With DFT (r2SCAN), we obtain for RuTeSe [P21/c] an electrons per atom (filled shells, Se 4p) of 4.3 and a band centre from the valence band top (filled shells, Se 4p) of -4.07 eV. Calculations on Br6Li2PbSr [R3] with r²SCAN+rVV10 yield an electrons per atom (filled shells, Pb 6s) of 2.0, a band centre from the valence band top (filled shells, Pb 6s) of -6.34 eV, an electrons per atom (filled shells, Pb 6p) of 1.3, an electrons per atom (filled shells, Br 4p) of 5.6 and a band centre from the valence band top (filled shells, Br 4p) of -1.56 eV. Calculations on AsLa6Mg23 [Fm-3m] with DFT (r2SCAN) yield an electrons per atom (filled shells, La 5d) of 2.8, a band centre from the Fermi level (filled shells, La 5d) of -1.34 eV, an electrons per atom (filled shells, La 4f) of 0.1, a band centre from the Fermi level (filled shells, La 4f) of -1.07 eV, an electrons per atom (filled shells, As 4s) of 1.5 and a band centre from the Fermi level (filled shells, As 4s) of -10.39 eV. With DFT (r2SCAN), we obtain for B3Eu5FO9 [Pnma] an electrons per atom (filled shells, Eu 5d) of 0.8, a band centre from the valence band top (filled shells, Eu 5d) of -6.81 eV, an electrons per atom (filled shells, Eu 4f) of 6.9, a band centre from the valence band top (filled shells, Eu 4f) of -0.25 eV, an electrons per atom (filled shells, B 2p) of 1.0 and a band centre from the valence band top (filled shells, B 2p) of -8.31 eV. With DFT (r2SCAN), we obtain for AsCo2Sn [P21/c] an electrons per atom (filled shells, Co 3d) of 8.0, a band centre from the Fermi level (filled shells, Co 3d) of -1.95 eV, an electrons per atom (filled shells, Sn 5s) of 1.5, a band centre from the Fermi level (filled shells, Sn 5s) of -7.88 eV, an electrons per atom (filled shells, Sn 5p) of 2.7 and a band centre from the Fermi level (filled shells, Sn 5p) of -3.88 eV. Calculations on RuPd2Al3 [P4/mmm] with DFT (r2SCAN) yield an electrons per atom (filled shells, Ru 4d) of 7.7, a band centre from the Fermi level (filled shells, Ru 4d) of -2.63 eV, an electrons per atom (filled shells, Pd 4d) of 9.3, a band centre from the Fermi level (filled shells, Pd 4d) of -4.29 eV, an electrons per atom (filled shells, Al 3p) of 2.1 and a band centre from the Fermi level (filled shells, Al 3p) of -4.41 eV. With DFT (r2SCAN), we obtain for Co2FeLa [R-3m] an electrons per atom (filled shells, La 5d) of 2.3, a band centre from the Fermi level (filled shells, La 5d) of -2.01 eV, an electrons per atom (filled shells, La 4f) of 0.2, a band centre from the Fermi level (filled shells, La 4f) of -1.50 eV, an electrons per atom (filled shells, Fe 3d) of 6.7 and a band centre from the Fermi level (filled shells, Fe 3d) of -2.26 eV. Calculations on CePu3Rb3S8 [R-3m] with r²SCAN+rVV10 yield an electrons per atom (filled shells, Rb 4p) of 6.0, a band centre from the Fermi level (filled shells, Rb 4p) of -11.46 eV, an electrons per atom (filled shells, Ce 5d) of 1.9, an electrons per atom (filled shells, Ce 4f) of 1.0, a band centre from the Fermi level (filled shells, Ce 4f) of -0.83 eV and an electrons per atom (filled shells, Pu 6d) of 2.1. Calculations on Al8Ni3Y3 [C2/m] with DFT (r2SCAN) yield an electrons per atom (filled shells, Y 4d) of 2.3, a band centre from the Fermi level (filled shells, Y 4d) of -2.48 eV, an electrons per atom (filled shells, Ni 3d) of 8.9, a band centre from the Fermi level (filled shells, Ni 3d) of -2.06 eV, an electrons per atom (filled shells, Al 3p) of 2.2 and a band centre from the Fermi level (filled shells, Al 3p) of -3.21 eV. Calculations on C11H16Cl3N3OV [P21] with r²SCAN+rVV10 yield an electrons per atom (filled shells, N 2p) of 3.7, a band centre from the valence band top (filled shells, N 2p) of -6.21 eV, an electrons per atom (filled shells, H 1s) of 0.6, a band centre from the valence band top (filled shells, H 1s) of -6.27 eV, an electrons per atom (filled shells, V 3d) of 3.2 and a band centre from the valence band top (filled shells, V 3d) of -2.97 eV. Calculations on Hf3Co2Pd2As4 [Pm] with DFT (r2SCAN) yield an electrons per atom (filled shells, Hf 5d) of 3.1, a band centre from the Fermi level (filled shells, Hf 5d) of -3.13 eV, an electrons per atom (filled shells, Co 3d) of 7.9, a band centre from the Fermi level (filled shells, Co 3d) of -2.03 eV, an electrons per atom (filled shells, Pd 4d) of 9.2 and a band centre from the Fermi level (filled shells, Pd 4d) of -3.65 eV. Calculations on AuZn [P213] with DFT (r2SCAN) yield an electrons per atom (filled shells, Au 5d) of 9.8, a band centre from the Fermi level (filled shells, Au 5d) of -4.99 eV, an electrons per atom (filled shells, Zn 3d) of 10 and a band centre from the Fermi level (filled shells, Zn 3d) of -7.65 eV. With DFT (r2SCAN), we obtain for O2Ta [P21/c] an electrons per atom (filled shells, Ta 5d) of 2.7, a band centre from the valence band top (filled shells, Ta 5d) of -5.01 eV, an electrons per atom (filled shells, O 2p) of 4.9 and a band centre from the valence band top (filled shells, O 2p) of -5.84 eV. With r²SCAN+rVV10, we obtain for Ac4Ir2S [R-3m] an electrons per atom (filled shells, S 3p) of 4.6 and a band centre from the Fermi level (filled shells, S 3p) of -3.91 eV. Calculations on FeH8Mg2Na2 [Pbam] with DFT (r2SCAN) yield an electrons per atom (filled shells, Fe 3d) of 7.3, a band centre from the valence band top (filled shells, Fe 3d) of -0.84 eV, an electrons per atom (filled shells, H 1s) of 1.5 and a band centre from the valence band top (filled shells, H 1s) of -3.68 eV. Calculations on Cu4CrTe4 [I-42m] with DFT (r2SCAN) yield an electrons per atom (filled shells, Cu 3d) of 9.8, a band centre from the Fermi level (filled shells, Cu 3d) of -2.65 eV, an electrons per atom (filled shells, Cr 3d) of 5.0, a band centre from the Fermi level (filled shells, Cr 3d) of -1.85 eV, an electrons per atom (filled shells, Te 5s) of 1.8 and a band centre from the Fermi level (filled shells, Te 5s) of -11.65 eV. With DFT (r2SCAN), we obtain for AlN3Sr3 [P63/m] an electrons per atom (filled shells, Al 3p) of 1.2, a band centre from the valence band top (filled shells, Al 3p) of -1.99 eV, an electrons per atom (filled shells, N 2p) of 4.7 and a band centre from the valence band top (filled shells, N 2p) of -1.08 eV. With r²SCAN+rVV10, we obtain for SrCa3Pd [Pmn21] an electrons per atom (filled shells, Pd 4d) of 9.7 and a band centre from the Fermi level (filled shells, Pd 4d) of -3.28 eV. Calculations on Br9Cs3HgMn2 [R3m] with r²SCAN+U+rVV10 yield an electrons per atom (filled shells, Cs 5p) of 6.0, a band centre from the valence band top (filled shells, Cs 5p) of -7.14 eV, an electrons per atom (filled shells, Hg 5d) of 10, a band centre from the valence band top (filled shells, Hg 5d) of -6.06 eV, an electrons per atom (filled shells, Mn 3d) of 5.2 and a band centre from the valence band top (filled shells, Mn 3d) of -3.29 eV. Calculations on CsBeScTe3 [Cmcm] with r²SCAN+rVV10 yield an electrons per atom (filled shells, Te 5p) of 4.6 and a band centre from the valence band top (filled shells, Te 5p) of -2.33 eV. With r²SCAN+rVV10, we obtain for BrHg [I4/mmm] an electrons per atom (filled shells, Hg 5d) of 9.9, a band centre from the valence band top (filled shells, Hg 5d) of -5.57 eV, an electrons per atom (filled shells, Br 4p) of 5.6 and a band centre from the valence band top (filled shells, Br 4p) of -1.95 eV. Calculations on Fe5Pt4 [I4/mmm] with DFT (r2SCAN) yield an electrons per atom (filled shells, Fe 3d) of 6.6, a band centre from the Fermi level (filled shells, Fe 3d) of -3.24 eV, an electrons per atom (filled shells, Pt 5d) of 9.0 and a band centre from the Fermi level (filled shells, Pt 5d) of -3.76 eV. With r²SCAN+rVV10, we obtain for Rb3Sc2Br9 [P63/mmc] an electrons per atom (filled shells, Rb 4p) of 6.0, a band centre from the valence band top (filled shells, Rb 4p) of -9.46 eV, an electrons per atom (filled shells, Sc 3d) of 1.6, an electrons per atom (filled shells, Br 4p) of 5.5 and a band centre from the valence band top (filled shells, Br 4p) of -1.47 eV. Calculations on AcO12Pu3Tl2 [C2/m] with r²SCAN+U yield an electrons per atom (filled shells, O 2p) of 4.4 and a band centre from the valence band top (filled shells, O 2p) of -2.51 eV.